Simulation summary

formula	space group	functional	largest site-resolved magnetic moment [Bohr magnetons]	magnetization [T]	energy gain of the FM state over the most stable alternative spin configuration [meV per magnetic atom]
Sr2CuF6	Cmce	PBE	0.70	0.08	0.0